Crystal	Symmetry	Case	Method	Remark	net spin moment [μ_B/atom]
(110) Rh₄CoGa₅ surface	#123	thickness t = 4.2 Å	PBEsol	-	0.10
(100) V₂MnPd₈ surface	#12	thickness t = 13.2 Å	PBEsol	doubtful	0.45
(0001) Fe₄Co₃ surface	#166	thickness t = 17.0 Å	HSE06	-	2.53
V3Fe4Ga	Pmmm	-	vdW-DF-cx	-	0.19